Simulation summary

Task: estimate the rev-vdW-DF2 result for the reaction Ru(acac)* + O* → Ru* + CH3C(O)2CHC(CH3)O* on Ru(10-15) (acac: acetylacetonate) (remark: a much lower path may exist).
Answer: breaking Ru-C bond distance at the TS 4.04 angstrom, r(C···O) of the newly forming bond in the transition structure 1.91 angstrom, rigid-slab imaginary frequency at the first-order saddle point, given as a positive number 359 cm-1, net adsorbate charge at the transition state from Bader analysis -1.51 e and ZPE correction to the forward barrier 0.00 eV

Task: estimate the rev-vdW-DF2 result for the reaction Ru(tmm)(CO)* → Ru(tmm)* + CO* on Al-terminated RuAl(100) (tmm: trimethylenemethane).
Answer: breaking Ru-C bond distance at the TS 2.44 angstrom, rigid-slab imaginary frequency at the first-order saddle point, given as a positive number 27 cm-1, net adsorbate charge at the transition state from Bader analysis -2.19 e and ZPE correction to the forward barrier 0.00 eV

Task: estimate the rev-vdW-DF2 result for the reaction Ru(Me-amd)(CO)* → Ru(Me-amd)* + CO* on Ru/Si-terminated CsCl-type RuSi(110) (Me-amd: N,N'-dimethylacetamidinate).
Answer: breaking Ru-C bond distance at the TS 2.42 angstrom, rigid-slab imaginary frequency at the first-order saddle point, given as a positive number 110 cm-1, net adsorbate charge at the transition state from Bader analysis -1.17 e and ZPE correction to the forward barrier -0.03 eV